First-principles data

* amorphous phase of InGaZnO4 (3 K/ps quench), O atom (bonded to 1 In and 2 Ga; 3.07 Å from the defect) at an O vacancy holding one H (charge +1; as H on metal; the missing O was bonded to 1 Ga and 2 Zn; nearest metals Ga at 1.5 Å, Zn at 2.0 Å, Zn at 2.6 Å, Ga at 2.9 Å and Ga at 2.9 Å): r2SCAN (remark: such values missed their lab check; a learned potential made the glass; includes a lasting rearrangement of the glass) quadrupole coupling C_Q of ¹⁷O 5.86 MHz, field-gradient asymmetry η 0.29